Computed values

| Compound | System | Method | Remark | Result |
|---|---|---|---|---|
| hydroxylated m-HfO<sub>2</sub>(-111) (2.3 terminal OH/nm², 2.3 bridging OH/nm²) | MoO2Cl2 adsorbed on a full inhibitor layer of (dimethylamino)trimethylsilane (bound by SiMe3(NMe2) + H* → SiC3H9* + C2H7N; 3.1 per nm²), 1.31 nm² supercell, gas pressure 10 Pa | transition-state theory on optB88-vdW//r²SCAN+rVV10 | not checked against measurements; with estimated vibrations | log10 of the equilibrium fractional coverage by the intact molecule, ignoring reactions (400 °C) -9.9 |
| clean (110) facet of Mo | H2 adsorbed on a full inhibitor layer of (diethylamino)trimethylsilane (bound by SiMe3(NEt2) → C4H10N* + SiC3H9*; 1.3 per nm²), 1.54 nm² supercell, gas pressure 10 Pa | transition-state theory on optB88-vdW//r²SCAN+rVV10 | r2SCAN+rVV10 missed its lab check on layers' densities and losses | log10 of the equilibrium fractional coverage by the intact molecule, ignoring reactions (250 °C) -9.7 |
| bare W(110) | MoF6 adsorbed on a full inhibitor layer of butanethiol (bound by BuSH → C4H9S* + ½ H2; 6.1 per nm²), 1.48 nm² cell, gas at 10 Pa | transition-state theory on optB88-vdW//r²SCAN+rVV10 | not checked against measurements; each molecule is taken to wait as the bound ion; the adsorbed precursor is ionized, so this holds only at about one per cell; with estimated vibrations | log10 of the equilibrium fractional coverage by the intact molecule, ignoring reactions (400 °C) -0.7 |
| Ru(0001), with a quarter layer of O in hcp hollows (2×2) | HfCl4 adsorbed on a full inhibitor layer of butanethiol (bound by BuSH → C4H9S* + ½ H2; 5.7 per nm²), less one molecule per cell,, 1.76 nm² cell, gas at 10 Pa | transition-state theory on optB88-vdW//r²SCAN+rVV10 | not checked against measurements; the reference layer relaxed to a lower form; with estimated vibrations | log10 of the equilibrium fractional coverage by the intact molecule, ignoring reactions (250 °C) -8.5 |
| clean (111) facet of Cu | tricarbonyl(trimethylenemethane)ruthenium adsorbed on a full inhibitor layer of trichloro(propyl)silane (bound by Si(nPr)Cl3 → SiC3H7Cl2* + Cl*; 2.0 per nm²), less one molecule per cell,, 1.48 nm² supercell, gas pressure 10 Pa | transition-state theory on r²SCAN+rVV10 | not checked against measurements; with estimated vibrations | log10 of the equilibrium fractional coverage by the intact molecule, ignoring reactions (250 °C) -2.1 |
| pristine (100) surface of TiN | H2O adsorbed on a full inhibitor layer of trimethoxy(propyl)silane (bound by Si(nPr)(OMe)3 → SiC5H13O2* + CH3O*; 1.7 per nm²), 1.78 nm² supercell, gas pressure 10 Pa | transition-state theory on rev-vdW-DF2//r²SCAN+rVV10 | r2SCAN+rVV10 missed its lab check on layers' densities and losses | log10 of the equilibrium fractional coverage by the intact molecule, ignoring reactions (250 °C) -7.5 |
| amorphous SiO2 with 4.1 OH per nm², carrying the product of O-H* + Ru(EtCp)(NC4H4) → O-Ru(EtCp)* + pyrrole | H2 adsorbed, 1.45 nm² cell, gas at 10 Pa | transition-state theory on r²SCAN+rVV10 | not checked against measurements; one patch of a glass that a learned potential made; the precursor's own reaction is doubtful; the slab has a lower form | log10 of the equilibrium fractional coverage by the intact molecule, ignoring reactions (250 °C) -6.5 |
| NH<sub>2</sub>/NH-terminated amorphous Si<sub>3</sub>N<sub>4</sub> (4.3 NH<sub>2</sub>/nm², 4.3 NH/nm²) | bis(ethylcyclopentadienyl)ruthenium adsorbed on a full inhibitor layer of octylphosphonic acid (bound by OctPO3H2 + NH2* → PC8H18O3* + NH3; 4.3 per nm²), less one molecule per cell,, 1.16 nm² supercell, gas pressure 10 Pa | transition-state theory on optB88-vdW//r²SCAN+rVV10 | not checked against measurements; one patch of a glass that a learned potential made; the reference layer relaxed to a lower form; the slab has a lower form; with estimated vibrations | log10 of the equilibrium fractional coverage by the intact molecule, ignoring reactions (250 °C) -7.0 |
| 4H-SiC(0001), with one OH on each top Si atom | tricarbonyl(2,3-dimethylbutadiene)ruthenium adsorbed, 0.98 nm² cell, gas at 10 Pa | transition-state theory on optB88-vdW//r²SCAN+rVV10 | not checked against measurements; on the hexagonally stacked one of this polytype's two terraces | log10 of the equilibrium fractional coverage by the intact molecule, ignoring reactions (250 °C) -7.7 |
| amorphous MoO3 with 4.1 OH per nm² (a model of molybdenum's native oxide), carrying the product of O-H* + Mo(NtBu)2(NMe2)2 → O-Mo(NtBu)2(NMe2)* + HNMe2 | H2 adsorbed, 1.46 nm² supercell, gas pressure 10 Pa | transition-state theory on optB88-vdW//r²SCAN+rVV10 | not checked against measurements; one patch of a glass that a learned potential made | log10 of the equilibrium fractional coverage by the intact molecule, ignoring reactions (250 °C) -7.3 |
| hydroxylated h-La<sub>2</sub>O<sub>3</sub>(0001) with 10.0 OH nm⁻² | bis(ethylcyclopentadienyl)ruthenium adsorbed on a full inhibitor layer of butanethiol (bound by BuSH + OH* → C4H9S* + H2O; 5.8 per nm²), 1.20 nm² supercell, gas pressure 10 Pa | transition-state theory on r²SCAN+rVV10 | not checked against measurements; crowded by its periodic images; the slab has a lower form; the surface has many forms, and lower ones may exist; with estimated vibrations | log10 of the equilibrium fractional coverage by the intact molecule, ignoring reactions (250 °C) -9.6 |